Calculated properties

CsScMoWO8 (P3m1) by DFT-LDA (remark: doubtful: it includes the strain energy of another functional's geometry) => formation energy referenced to the P$\bar{3}$m1 phases of CsScMo$_{2}$O$_{8}$ and CsScW$_{2}$O$_{8}$ 0.056 meV/atom